Within DFT (PBEsol), W2ZnO4 (Fd-3m) (-1.5% (111) biaxial strain) is found to have a cell volume per atom of 10.9 Å^3/atom. Within TPSS, PbTaO3 (Pm-3m) is found to have a heat of formation of -2.09 eV/atom. LuAgSSe (R-3m) (+3% biaxial strain in the (11-20) plane, other dimensions held) was studied in DFT (PBEsol) (remark: without LO-TO splitting), where its top zone-centre optical mode equals 280 cm⁻¹. 1T-VSe2 (P-3m1) (+2% uniaxial strain along [0001], other dimensions held) was studied in AM05+SOC, where its magnetic moment per atom equals 0.21 μB per atom.